[HSE03] SrPbBa2O4 (space group P4/mmm, No. 123) (remark: doubtful: the cell and its end members may not have kept one structure): mixing energy relative to Ba3SrO4 and Pb3SrO4 in the Pm-3m structure = -14.54 meV atom⁻¹